With PBEsol ΔSCF on r²SCAN+rVV10 geometries, we obtain for a surface Cu atom (bonded to O; 2.9 Å below the adsorbate-free surface's top heavy atom; one of 3 alike) beside reacted AlMe2(OiPr) (split into C4H10AlO (on Cu and O) and CH3 (on O)) on pristine Cu$_2$O(111) (surface coverage 0.81 nm⁻²) (remark: its lab check passed, but had no case like this; another termination may be more stable; the surface is metastable, as it has a lower form; includes a rearrangement of the slab; other products may be lower; less sure for a transition metal in a compound) a Cu 2p3/2 CLS relative to the substrate component of 0.16 eV.